Relaxed structures from a DFT study of these cases:
- an N dangling bond (backed by two Si) with added H near the interface of Si3N4 on the polar faces of Al0.25Ga0.75N
- an N dangling bond (backed by two Si) near the interface of Si3N4 on the polar faces of Al0.25Ga0.75N

They can include metastable forms and reference structures, such as a clean host or a free molecule. Learned potentials proposed many of the starting structures, and made any amorphous part.

A periodic cell (Al20Ga55H21N146Si50, charge +2), relaxed in r2SCAN:
292
Lattice="11.4786 0 0 -0.4415 11.4701 0 -0.3003 -0.2072 23.7841" pbc="T T T"
H 7.229 10.334 0.041
N 0.052 6.604 0.543
N 10.104 1.169 0.662
N 9.181 4.409 0.673
N 6.972 1.992 0.808
N 3.812 2.699 0.815
N 0.738 3.465 0.817
N 6.076 5.018 0.762
N 2.111 8.89 0.845
N 4.303 11.075 0.783
N 1.602 0.4 0.93
N 3.089 5.788 0.913
N 8.295 7.367 0.91
N 5.225 8.031 0.906
N 10.532 9.671 0.859
N 7.443 10.415 1.024
Ga 3.332 0.877 1.442
Al 0.403 1.659 1.423
Ga 8.643 2.567 1.406
Ga 5.655 3.189 1.419
Ga 10.967 4.848 1.406
Ga 1.797 7.039 1.394
Ga 10.136 7.833 1.355
Al 0.821 10.172 1.431
Al 9.205 10.904 1.435
Ga 6.525 0.284 1.463
Ga 2.57 4.087 1.455
Ga 7.821 5.579 1.451
Al 4.743 6.261 1.453
Ga 3.888 9.321 1.506
Ga 6.962 8.617 1.552
N 0.344 1.738 3.304
N 8.769 2.52 3.329
N 10.959 4.827 3.308
N 10.095 7.823 3.3
N 0.848 10.066 3.332
N 9.206 10.915 3.302
N 6.514 0.204 3.393
N 3.471 0.944 3.377
N 5.641 3.313 3.363
N 2.56 4.045 3.394
N 7.814 5.537 3.363
N 4.809 6.317 3.366
N 1.73 7.099 3.373
N 3.886 9.313 3.422
N 6.934 8.601 3.452
Al 3.032 5.815 3.941
Ga 1.676 0.427 3.955
Ga 10.087 1.227 3.99
Ga 6.962 2.007 3.985
Ga 3.882 2.743 4
Ga 0.798 3.507 3.991
Ga 9.198 4.302 3.991
Al 6.073 5.05 3.983
Ga -0.037 6.593 4.003
Ga 8.32 7.335 3.99
Al 5.201 8.066 4.022
Al 2.128 8.845 4.008
Ga 10.544 9.625 3.967
Ga 7.426 10.416 4.011
Ga 4.325 11.135 4.048
N 1.685 0.45 5.909
N 10.088 1.22 5.921
N 6.973 1.952 5.929
N 3.884 2.741 5.932
N 0.767 3.535 5.931
N 9.247 4.299 5.92
N 6.099 5.036 5.861
N 2.991 5.831 5.853
N -0.037 6.547 5.943
N 8.328 7.352 5.916
N 5.183 8.12 5.894
N 2.156 8.842 5.901
N 10.532 9.639 5.901
N 7.408 10.446 5.943
N 4.357 11.123 5.989
Ga 8.752 2.496 6.534
Ga 2.562 4.043 6.538
Al 10.979 4.796 6.54
Ga 7.862 5.554 6.513
Ga 4.766 6.312 6.526
Al 1.715 7.085 6.499
Ga 10.106 7.86 6.546
Ga 6.966 8.63 6.519
Al 3.886 9.356 6.531
Al 6.533 0.204 6.553
Ga 3.445 0.957 6.58
Ga 0.38 1.73 6.581
Ga 5.654 3.257 6.55
Ga 0.828 10.134 6.571
Ga 9.202 10.904 6.561
N 6.529 0.208 8.446
N 10.99 4.785 8.427
N 7.822 5.55 8.439
N 1.722 7.086 8.381
N 3.921 9.322 8.414
N 3.418 0.997 8.534
N 0.416 1.694 8.542
N 8.752 2.498 8.466
N 5.624 3.28 8.498
N 2.607 3.999 8.49
N 4.824 6.31 8.477
N 10.103 7.902 8.479
N 6.943 8.616 8.453
N 0.846 10.187 8.535
N 9.209 10.908 8.502
Ga 9.196 4.31 9.033
Ga -0.04 6.597 9.033
Ga 8.312 7.354 9.024
Al 5.22 8.085 9.032
Ga 10.084 1.23 9.116
Ga 6.973 1.992 9.096
Al 3.894 2.752 9.11
Ga 0.839 3.512 9.142
Al 6.104 5.029 9.054
Ga 3.019 5.808 9.09
Ga 2.155 8.845 9.109
Ga 7.423 10.399 9.085
Ga 4.302 11.126 9.069
Al 1.717 0.451 9.182
Ga 10.556 9.685 9.192
N 6.13 5 10.942
N 8.345 7.379 10.93
N 5.215 8.085 10.916
N 3.902 2.762 11.007
N 9.193 4.315 10.951
N 2.968 5.836 11.034
N -0.017 6.639 10.953
N 7.431 10.404 11.039
N 4.256 11.044 11.007
N 1.693 0.459 11.114
N 10.068 1.295 11.056
N 7.034 1.974 11.062
N 0.818 3.494 11.137
N 2.186 8.792 11.068
N 10.561 9.752 11.207
Ga 10.964 4.864 11.519
Ga 4.786 6.272 11.545
Ga 6.466 0.158 11.574
Al 8.78 2.58 11.565
Ga 5.672 3.231 11.623
Ga 7.859 5.618 11.579
Ga 10.101 7.9 11.599
Ga 6.985 8.595 11.562
Al 3.93 9.262 11.601
Ga 3.489 0.969 11.709
Al 0.347 1.711 11.657
Al 1.673 7.062 11.665
Ga 9.129 11.023 11.742
Ga 2.605 4.057 11.774
Ga 0.952 10.106 11.833
H 0.197 1.546 13.239
H 3.827 1.164 13.299
N 6.084 -0.025 13.4
N 8.917 2.958 13.368
N 5.02 6.112 13.44
N 10.793 5.197 13.451
N 8.074 5.774 13.497
N 1.404 7.135 13.544
N 10.001 7.817 13.497
N 6.991 8.29 13.457
N 2.958 4.285 13.648
N 4.078 8.675 13.552
N 5.581 3.151 13.712
N 9.006 0 13.773
N 1.646 9.815 13.751
H 6.555 3.394 13.928
H -0.011 4.536 13.858
Si 9.141 4.566 13.925
H 4.273 9.618 13.931
Si 8.402 7.413 13.993
Si 5.501 7.614 14.033
Si -0.205 6.835 14.098
Si 4.567 4.662 14.189
H 0.448 2.697 14.258
Si 2.408 8.322 14.287
H 9.321 10.975 14.299
Si 5.58 1.335 14.384
Si 8.812 1.723 14.525
Si 6.949 11.178 14.459
N 0.569 3.385 15.018
Si 0.962 10.609 15.009
N 7.239 1.38 15.108
Si 2.189 3.911 15.107
N 1.586 0.812 15.269
N 10.72 10.655 15.36
N 9.202 4.326 15.601
N 4.654 0.467 15.735
N 10.095 1.845 15.699
N 3.393 2.765 15.701
N 8.467 7.844 15.716
N 5.688 7.652 15.755
N 6.582 10.175 15.774
Si -0.062 0.833 15.934
N 4.728 4.868 15.927
N -0.369 6.792 15.862
Si 10.613 3.46 16.01
N 2.812 8.042 16
Si 3.049 1.193 16.086
H 9.038 5.132 16.185
N 1.971 5.259 16.244
Si 7.033 8.588 16.27
Si 9.823 7.587 16.717
Si 4.375 7.942 16.744
N 1.286 10.034 16.678
Si 5.247 10.876 16.731
Si 4.578 3.376 16.803
H 6.471 2.103 16.887
Si 3.466 5.412 17.036
Si 0.527 5.764 16.988
Si -0.372 10.227 16.985
Si 2.497 9.183 17.4
N 4.226 9.591 17.386
N 5.745 2.412 17.545
N -0.387 4.217 17.456
N -0.126 0.351 17.65
N 2.608 1.348 17.737
H 6.869 6.065 17.732
N 10.307 8.978 17.718
N 6.805 0.138 17.974
N 3.539 4.025 18.047
N 9.459 6.498 17.985
N 4.059 6.719 17.961
N 7.079 8.778 17.993
H 2.037 0.613 18.121
N 0.672 6.798 18.415
Si 2.742 2.721 18.735
Si 8 6.015 18.671
Si 7.317 10.392 18.666
Si 10.128 3.937 18.895
Si 10.425 0.689 19.025
Si 5.922 1.323 18.958
N 9.787 2.254 19.113
N 8.427 4.457 19.233
Si 10.654 6.591 19.225
N 2.049 8.902 19.223
N 8.926 10.77 19.175
H 8.826 2.203 19.437
Si 10.005 9.418 19.356
Si 6.563 8.142 19.562
Si 4.315 6.286 19.663
N 1.393 3.002 19.815
Si 1.648 7.276 19.797
N 5.107 -0.094 19.854
N 3.97 2.269 19.863
N 11.014 5.035 19.912
N 5.485 4.917 20.007
N 7.606 6.919 20.116
N 4.958 7.927 20.125
N 6.502 2.483 20.223
N 2.606 5.869 20.153
N 10.031 7.942 20.183
N 6.72 9.768 20.181
N 2.349 0.302 20.29
Si 7.149 4.09 20.292
N -0.14 0.432 20.535
Si 1.184 4.64 20.468
Si 1.888 10.101 20.473
N -0.225 10.416 20.523
Si 3.937 0.76 20.641
Si 4.958 3.38 20.591
Si 4.861 9.721 20.672
Si 1.265 1.51 20.792
Si 8.787 7.437 21.323
N 0.748 7.367 21.437
H 0.088 8.134 21.363
H -0.614 10.094 21.414
H 7.748 0.916 21.454
N 3.206 9.828 21.586
Si 7.287 10.078 21.805
N 8.388 0.31 21.995
N 7.349 4.349 22.038
N 4.501 3.635 22.229
N 0.77 4.749 22.179
N 9.596 6.034 22.182
N 8.319 8.805 22.198
N 4.148 0.938 22.324
N 1.663 2.189 22.341
N 5.582 10.113 22.288
N 10.079 2.912 22.388
H 5.444 6.136 22.384
Si -0.117 6.197 22.53
Si 8.942 4.428 22.694
Si 9.47 1.334 22.813
Si 5.745 4.753 22.801
Si 4.101 10.816 22.836
Si 3.44 2.382 22.888
Si 0.388 3.249 22.881
H 1.892 8.657 23.609
H 10.113 9.442 23.625
H 7.94 7.308 23.684
H 4.949 7.88 23.669
